Computed values

barium gadolinium chloride BaGdCl₅ [#15], U: 5, valence: 3; r2SCAN+U, with Gd³⁺ and U = 5 eV; position of the highest occupied 4f level (r2SCAN+U) -6.5 eV; bottom of the unoccupied 4f states (r2SCAN+U) 5.5 eV
Gd₂GeO₅ [#14], U: 5, valence: 3; r2SCAN+U, with Gd³⁺ and U = 5 eV; position of the highest occupied 4f level (r2SCAN+U) -4.8 eV; bottom of the unoccupied 4f states (r2SCAN+U) 7.0 eV
calcium gadolinium oxide CaGd₄O₇ [#2], U: 5, valence: 3; r2SCAN+U, with Gd³⁺ and U = 5 eV; position of the highest occupied 4f level (r2SCAN+U) -4.6 eV; bottom of the unoccupied 4f states (r2SCAN+U) 7.0 eV
Gd2Si2O7 [P21/c], U: 5, valence: 3; r2SCAN+U, with Gd³⁺ and U = 5 eV; position of the highest occupied 4f level (r2SCAN+U) -5.0 eV; bottom of the unoccupied 4f states (r2SCAN+U) 6.8 eV